{"compound": "SnGe2N4", "space_group": "P21/m", "method": "PBEsol", "lowest zone-center optical phonon frequency (negative if imaginary) [cm⁻¹]": 76.31}
{"compound": "InCuSSe", "space_group": "R3m", "method": "PBE", "lowest zone-center optical phonon frequency (negative if imaginary) [cm⁻¹]": 39.56}